Simulation summary

crystal  symmetry  system  functional  result  measured
Mo<sub>2</sub>SeTe<sub>3</sub>  No. 156  As replacing Te (As<sub>Te</sub>) (site 1 of 3), 1 in every 12 substituted  rev-vdW-DF2  lattice parameter a 3.477 Å; c-axis lattice parameter 13.43 Å; mean dopant–neighbour distance over the 3 closest atoms 2.530 Å; per-atom volume change ΔV/V<sub>0</sub> -2.565 %  -
6R-TaS2  R3m  P substituting for S (site 4 of 4), 1 in 16  r²SCAN+rVV10  lattice parameter a 3.350 Å; c-axis lattice parameter 35.66 Å; mean dopant–neighbour distance over the 3 closest atoms 2.454 Å; per-atom volume change ΔV/V<sub>0</sub> -0.497 %  -
PtPd2NiSi4  P4mm  Sb substituting for Si (next to 4 Ni, 1 Pd, 1 Pt and 4 Si), under -2.4% of biaxial strain in the (001) plane, 25% Sb  PBEsol  lattice parameter a 3.232 Å; c-axis lattice parameter 10.84 Å; mean dopant–neighbour distance over the 10 closest atoms 2.813 Å; per-atom volume change ΔV/V<sub>0</sub> 8.232 %  -
CuPt-ordered In2AsSb  R3m  Si substituting for Sb, 1 in 7  PBEsol  lattice parameter a 4.415 Å; c-axis lattice parameter 21.88 Å; mean dopant–neighbour distance over the 4 closest atoms 2.566 Å; per-atom volume change ΔV/V<sub>0</sub> -2.006 %  -
W4MoSi10  Fmmm  Re substituting for W (site 1 of 2), 1 in 12  PBEsol  lattice parameter a 4.524 Å; b lattice parameter 7.804 Å; c-axis lattice parameter 22.62 Å; mean dopant–neighbour distance over the 10 closest atoms 2.609 Å; per-atom volume change ΔV/V<sub>0</sub> -0.240 %  -
Ge<sub>3</sub>Si<sub>3</sub>N<sub>8</sub>  No. 9  Sb replacing Ge (Sb<sub>Ge</sub>) (site 2 of 3), 1 in every 6 substituted  PBE  lattice parameter a 8.131 Å; b lattice parameter 14.18 Å; c-axis lattice parameter 5.819 Å; mean dopant–neighbour distance over the 4 closest atoms 2.058 Å; per-atom volume change ΔV/V<sub>0</sub> 2.861 %  -
Mg<sub>6</sub>S<sub>2</sub>Se<sub>3</sub>Te  No. 156  Br replacing Se (Br<sub>Se</sub>) (site 1 of 3), 1 in every 12 substituted  r2SCAN  lattice parameter a 4.200 Å; c-axis lattice parameter 20.56 Å; mean dopant–neighbour distance over the 4 closest atoms 2.768 Å; per-atom volume change ΔV/V<sub>0</sub> 0.413 %  -
K2NiF4-type MnK<sub>2</sub>F<sub>4</sub>  -  -  PBEsol  lattice parameter a 4.158 Å; c-axis lattice parameter 13.11 Å  a = 4.174, c = 13.272 Å (K2NiF4 type)
Al<sub>2</sub>CO  No. 46  Se replacing O (Se<sub>O</sub>) (site 2 of 2), 1 in every 8 substituted  PBE  lattice parameter a 6.478 Å; b lattice parameter 6.519 Å; c-axis lattice parameter 9.298 Å; mean dopant–neighbour distance over the 4 closest atoms 2.356 Å; per-atom volume change ΔV/V<sub>0</sub> 5.726 %  -
NaCl  -  S replacing Cl (S<sub>Cl</sub>), 1 in every 16 substituted  r2SCAN  lattice parameter a 5.599 Å; mean dopant–neighbour distance over the 6 closest atoms 2.837 Å; per-atom volume change ΔV/V<sub>0</sub> 0.726 %  -
Pt<sub>4</sub>GeSi  No. 12  -  PBEsol  lattice parameter a 7.270 Å; b lattice parameter 3.928 Å; c-axis lattice parameter 7.292 Å; density ρ 15.38 g/cm3; average nearest-neighbor distance 2.457 Å; angle between the a and c axes of the conventional cell 114.0 degrees  -
Al<sub>11</sub>NiTi<sub>4</sub>  No. 99  -  PBE  lattice parameter a 3.898 Å; c-axis lattice parameter 16.32 Å  -